DFT results

* cubic Sr4MgFe3O12 (Im-3m, #229): r²SCAN enthalpy of formation -2.34 eV/atom
* alpha-Al2O3 (R-3c), Y on Al's site next to interstitial O: r²SCAN (remark: Y_Al–O_i(-2) is lower with its parts further apart) binding energy (> 0 is attractive) for Y_Al⁰ + O_i⁻² → (Y_Al-O_i)⁻² 0.87 eV
* monoclinic indium antimonate (P2_1/c, #14), Cl substitutional on O (Cl_O), at (0.17, 0.17, 0.37) on a 4e lattice site: r2SCAN with HSE06 band edges E(+1/0) - E_VBM 2.71 eV, E_CBM - E(+1/0) 0.02 eV
* monoclinic RbZn4(BO3)3 (P2/c, #13), O vacancy defect (Vac_O), 4g site at (0.04, 0.25, 0.89): HSE06 (remark: further charges may be stable) E(+2/0) - E_VBM 2.13 eV, E_CBM - E(+2/0) 2.64 eV
* tetragonal SrMgIn3 (I-4m2, #119), neutral Sr vacancy defect (Vac_Sr), Sr-rich limit: r²SCAN unrelaxed formation energy E_f 2.67 eV
* wurtzite aluminum nitride, vacancy-Si pair (Vac_N–Si_Al): HSE06 E(-1/-3) - E_VBM 5.18 eV, E_CBM - E(-1/-3) 0.42 eV
* triclinic CaSn2O5 (001) surface (P-1, #2), top layer O, then O and Ca, from the bulk band edges: r²SCAN CBM depth below vacuum 4.74 eV
* BaYAgSe2S (Cmcm), (130) surface, ending in Ag over BaS: r2SCAN+rVV10 mean tensile surface stress (τ_11 + τ_22)/2 0.7 N/m
* orthorhombic HgBeSe2 (Pna2_1, #33), Al substitutional on Be (Al_Be), defect formation energy minimized over growth conditions: r2SCAN with HSE06 band edges formation energy (E_F = E_g/2) -0.04 eV
* tetragonal MgZn2F6 (110) surface (P4_2/mnm, #136), top layer 3 F, then Mg2Zn4F6: r²SCAN surface energy per unit area 0.65 J/m^2
* Bi2O3 (P-421c), Sn on Bi's site, in the growth that favours it most: r2SCAN with HSE06 band edges (remark: further charges may be stable) energy of formation for net charge +1 with the electron chemical potential at the VBM -0.56 eV, energy of formation for net charge -1 with the electron chemical potential at the VBM 3.68 eV
* tetragonal BeGeAs2 (110) surface (I-42d, #122), top layer As, then BeGe, from the bulk band edges: HSE06 ionization potential (IP) 5.36 eV
* monoclinic IGZO (P2/m, #10), N-Ga pair (N_O–Ga_Zn), chemically ordered alloy: r²SCAN (remark: Ga_Zn–N_O(+4) may not be converged; the host may rearrange around N_O(+3); N_O(+3) may not be converged) binding energy (> 0 is attractive) for Ga_Zn⁺¹ + N_O⁺³ → (Ga_Zn-N_O)⁺⁴ -1.33 eV
* Ti4Cr3Mn5 (Amm2), (011) surface, ending in Ti2Mn over 2 Mn and, on the other side, ending in Ti2Mn over CrMn: r²SCAN mean surface energy γ 2.16 J/m^2, azimuthally averaged mean surface stress (tensile > 0) -1.2 N/m
* tetragonal AgCuZnSnTe4 (I-4, #82), Sb substitutional on Sn (Sb_Sn): r2SCAN+rVV10 with HSE06 band edges E(+1/0) - E_VBM 0.14 eV, E_CBM - E(+1/0) 0.30 eV
* monoclinic zirconia (P2_1/c, #14), Y-Sr pair (Y_Zr–Sr_Zr): HSE06 (remark: the host may rearrange around Sr_Zr–Y_Zr(0); the host may rearrange around Sr_Zr(0)) binding energy (> 0 is attractive) for neutral pair from neutral constituents 0.85 eV